Calculated properties

SevenNet-l3i5+D3(BJ) (machine-learned potential) run on SnSi5C6 (Cm, #8), substitutional Al on the Sn site (Al_Sn), 1-in-4 replacement finished: substitution energy E_sub = -2.02 eV